With DFT-r2SCAN, we obtain for the point defect As_Se in ZrLi2Cs2Se4 (C222) (sublattice concentration 1/16) a substitution energy of 2.65 eV.